MoPtPd, (110) film, about 11 Å thick (on the ordered crystal's own axes), with Au for the outermost Pd; r2SCAN meta-GGA; vacuum work function: 5.26 eV
Mg3ZrCu4 (10-10) (space group R-3m, no. 166), 6.4 Å film; HSE06 hybrid DFT; vacuum work function: 3.53 eV
HfSeTe (space group Pm, no. 6), free-standing 2D crystal, 1 layer; MS-B86bl; vacuum work function: 4.79 eV
Nb4VIr5 (1 0 1) (space group P4/mmm, no. 123), 11.2 Å film; GGA-PBEsol; vacuum work function: 4.30 eV